First-principles data

* PdNi2V (P4/mmm, #123): LDA (remark: doubtful: it includes the strain energy of another functional's geometry) energy of mixing from VPd3 and VNi3 in the Pm-3m structure 39.36 meV/atom
* PdNi5V2 (I4/mmm, #139): PBEsol energy of mixing from VPd3 and VNi3 in the Pm-3m structure 38.90 meV/atom, Poisson's ratio (Hill average) 0.307, longitudinal speed of sound in a polycrystal 6.318 km/s, transverse speed of sound in a polycrystal 3.333 km/s, elastic Debye temperature 492.0 K